Computed values

According to hybrid DFT (HSE06), HfSn2SiO8 (space group Pmmn, orthorhombic) has a calculated VBM–CBM gap of 3.72 eV.
According to optB88-vdW, C6F4Br2 (space group P2_1/c, monoclinic) (in the unit cell of C6F4I2) (remark: doubtful) has a directional harmonic mean hole mass ⟨1/mh*⟩⁻¹ of 3.027 m_e.
At the DFT (LDA) level, NiAl2 (space group C2/m, monoclinic) ((100) biaxial strain, ε∥ = +1.5%, ε⊥ = 0) shows a DOS near EF (about ±0.2 eV) of 0.408 states/eV per atom, an energy difference ΔE with respect to the unstrained lattice of 5.105 meV per atom and an avg. in-plane stress (+ = tension) of 4.051 GPa.
At the EAM (force field) level, W3Mo3Ni2 (space group P4mm, tetragonal) (+1.5% shear deformation between [001] and [110]) shows an energy difference ΔE with respect to the unstrained lattice of 0.795 meV per atom and a τ_shear of 1.076 GPa.